Simulation summary

SiO2(101) (α-cristobalite, 4.9 single silanols/nm²), reaction B-O-H* + Ti(OMe)4 → B-O-Ti(OMe)3* + MeOH (next cycle's ligand exchange; following O-H* + BCl3 → O-BCl2* + HCl and then O-BCl2* + H2O → O-BCl(OH)* + HCl and then O-BCl(OH)* + H2O → O-B(OH)2* + HCl; the grafted B is bonded to one O of the surface), 1.63 nm² cell | rev-vdW-DF2//r2SCAN+rVV10 (remark: r2SCAN+rVV10 missed its lab check on barriers) | reaction barrier with respect to the adsorbed initial state 0.51 eV | energy of the transition state with respect to the infinitely separated reactants -0.57 eV | E(TS) − E(adsorbed products) 0.40 eV | largest energy rise from any state to any later state along the reaction coordinate, including product desorption 0.74 eV